1. Ni2GeSi [P21/m], -1% biaxial strain in the (001) plane: DFT (PBEsol) maximum first-shell Ni–neighbour separation r_max 2.802 angstrom, ε_zz (z normal to the (001) plane) 1.053 %
2. SnPt2Se6, sheet: DFT (PBE) calculated direct gap E_g,dir 1.348 eV
3. Hg2SnSe2Te [P3m1], at 1.5 GPa: DFT (PBE) cell volume per atom 26.1 Å3/atom
4. O8Si3Ti [Pmm2]: DFT (r2SCAN) (remark: doubtful: it includes the strain energy of another functional's geometry) E_f -2.90 eV/atom